We ran PBEsol ΔSCF on r²SCAN+rVV10 geometries on a C atom (in CO2; bonded to 2 O, and to C of the surface) of reacted CO2 (turned into C2H3O2 (with CH3 from the slab, on Si)) on (101) surface of α-cristobalite SiO2 with Si-CH3 groups at a coverage of 4.9 nm⁻² (coverage 0.61 per nm²) (remark: its lab check passed, but had no case like this; other products may be lower; less sure, as electrons probably drifted into a level that the hole pulls down) and found that its core-level C 1s binding energy (from the vacuum level of the adsorbate-free surface, calibrated to one measured line) is 293.90 eV.